Calculated properties

* orthorhombic Cr2V5Nb5 in #47, (1,1) superlattice: r2SCAN meta-GGA mean distance from Nb to its 8 nearest neighbours 2.708 Å